With r²SCAN, we obtain for Sn on Cu's site in amorphous Cu50Zr50 (mean over sites) (remark: not checked against measurements; a learned potential made the glass; only 1 site gave a value; sites were chosen for an easy hop of the host's atom) a binding energy with an adjacent copper vacancy, positive when binding is favorable of 0.57 eV.